{"compound": "YCuP", "space_group": "I41md", "system": "(110) surface, 5.5 Å film", "method": "mTASK", "IP [eV]": 2.76}
{"compound": "CaMgGe (001) surface", "space_group": "Pnma, orthorhombic", "system": "4.1 Å thick", "method": "HSEsol+SOC", "IP [eV]": 2.79}
{"compound": "ordered YAs₀.₅Sb₀.₅", "system": "(11-20) thin film, film thickness ~8 Å, plane indexed on the ordered lattice", "method": "r²SCAN", "IP [eV]": 3.99}
{"compound": "ordered AgCl₀.₅Br₀.₅ (010) surface", "space_group": "Fmm2, orthorhombic", "system": "11.8 Å thick", "method": "LAK", "IP [eV]": 6.41}
{"compound": "SrAuP (11-20) surface", "space_group": "P-6m2, hexagonal", "system": "8.6 Å thick", "method": "HSE06", "IP [eV]": 3.73}
{"compound": "InAlS₃", "system": "2D sheet", "method": "PBEsol", "IP [eV]": 6.88}
{"compound": "NbCuTe2", "space_group": "P21/m", "system": "(010) surface, 7.5 Å film", "method": "HSE06", "IP [eV]": 4.99}
{"compound": "Ba2CdB2O6", "space_group": "C2/m", "system": "(100) surface, 12.7 Å film", "method": "HSE03", "IP [eV]": 4.91}
{"compound": "Nb2O3", "space_group": "R-3", "system": "(10-11) surface, 12.5 Å film", "method": "PBEsol", "IP [eV]": 4.49}
{"compound": "RaSnF₆ (11-20) surface", "space_group": "R-3, rhombohedral", "system": "11.3 Å thick", "method": "r²SCAN", "IP [eV]": 9.64}
{"compound": "Cd₂OS (110) surface", "space_group": "Cmc2₁, orthorhombic", "system": "10.5 Å thick", "method": "r2SCAN+SOC", "remark": "doubtful: the cells may differ in a second way, such as a distortion that only some of them made, so their differences needn't come from the stated change", "IP [eV]": 5.79}
{"compound": "Sr₅N₂S₂ (010) surface", "space_group": "C2/m, monoclinic", "system": "4.9 Å thick", "method": "HSE06", "IP [eV]": 3.54}
{"compound": "CsPbBiCl₆ (11-20) surface", "space_group": "P312, trigonal", "system": "11.0 Å thick", "method": "r²SCAN", "IP [eV]": 7.28}
{"compound": "Cs₂Zn₂STe₂ (110) surface", "space_group": "C2/m, monoclinic", "system": "12.4 Å thick", "method": "MS0", "IP [eV]": 3.79}
{"compound": "ordered PbS₀.₂Te₀.₈ (110) surface", "space_group": "C2/m, monoclinic", "system": "8.5 Å thick", "method": "GAM", "IP [eV]": 4.50}
{"compound": "copper antimony disulphide (110) surface", "space_group": "C2/c, monoclinic", "system": "4.9 Å thick", "method": "HSE06", "remark": "doubtful: this k-mesh is coarse for a metal", "IP [eV]": 5.47, "measured": "CuSbS2 (phase not stated): ionisation energy 4.98 eV (surface cleaned in vacuo, thermally treated, XPS)"}
{"compound": "CaMnCl₆", "space_group": "C2, monoclinic", "system": "2D sheet, layer number N = 1", "method": "r²SCAN", "IP [eV]": 8.15}
{"compound": "Cs₂Te₃ (100) surface", "space_group": "Immm, orthorhombic", "system": "8.8 Å thick", "method": "HSEsol", "IP [eV]": 3.81}
{"compound": "In7GaSe8", "system": "neutral Se-on-In antisite (site 1 of 3) in a sheet, 32-atom cell", "method": "r2SCAN+D3(BJ)", "remark": "doubtful", "IP [eV]": 6.16}
{"compound": "CsPbAs (010) surface", "space_group": "R3m, rhombohedral", "system": "6.5 Å thick", "method": "HSE06", "IP [eV]": 3.20}
{"compound": "RbTl₂F₇ (100) surface", "space_group": "Cmmm, orthorhombic", "system": "6.9 Å thick", "method": "PBEsol", "IP [eV]": 8.60}
{"compound": "MgCuAs (11-20) surface", "space_group": "P3m1, trigonal", "system": "6.2 Å thick", "method": "HSE12s", "IP [eV]": 5.15}
{"compound": "dilead trioxide (001) surface", "space_group": "P2₁/c, monoclinic", "system": "7.2 Å thick", "method": "HISS", "IP [eV]": 6.47}
{"compound": "boron monoselenide", "space_group": "R-3m, rhombohedral", "system": "2D sheet, 4 layers thick", "method": "r2SCAN+D3(BJ)", "IP [eV]": 5.14}
{"compound": "PbSnTe2", "space_group": "R3m", "system": "(11-20) surface, 6.6 Å film", "method": "vdW-DF2", "IP [eV]": 4.78}
{"compound": "ScInSe₂ (11-20) surface", "space_group": "R3m, rhombohedral", "system": "5.7 Å thick", "method": "HISS+SOC", "IP [eV]": 5.26}
{"compound": "yttrium titanium oxysulfide (101) surface", "space_group": "I4/mmm, tetragonal", "system": "3.7 Å thick", "method": "r²SCAN", "IP [eV]": 6.10}
{"compound": "GdNbO4", "space_group": "C2/c", "system": "(110) surface, 14.4 Å film", "method": "PBEsol", "IP [eV]": 5.24}
{"compound": "W3MoS7Se", "space_group": "Pm", "system": "sheet, 1 layer", "method": "HSE06@PBE", "remark": "doubtful", "IP [eV]": 5.74}
{"compound": "Ag2HgBr4", "space_group": "I-42m", "system": "(101) surface, 10.7 Å film", "method": "HISS", "IP [eV]": 7.86}
{"compound": "Pt4SSe4Te3", "space_group": "Pm", "system": "sheet, 1 layer", "method": "r2SCAN+D3(BJ)", "remark": "doubtful", "IP [eV]": 4.90}
{"compound": "ordered Ga₀.₅Al₀.₅Se", "system": "2D sheet", "method": "HSE06", "remark": "doubtful", "IP [eV]": 5.96}